At the DFT-r2SCAN level, a Ni substitutional on Mn in CrB-type MnB (1 in 12) shows a cell length a of 2.982 Å, a lattice constant b of 7.605 Å, a unit cell dimension c of 2.942 Å, a ⟨d_NN⟩ (dopant site, 7-fold coordination) of 2.188 Å and a ΔV_atom/V_atom of -0.006 %. At the DFT-r2SCAN level, Te substituting for S (site 3 of 5) in Mg2Pb4S5Se (Pmm2) (1 in 20) shows a cell length a of 4.020 Å, a lattice constant b of 5.899 Å, a unit cell dimension c of 12.46 Å, a ⟨d_NN⟩ (dopant site, 6-fold coordination) of 3.046 Å and a ΔV_atom/V_atom of 1.236 %.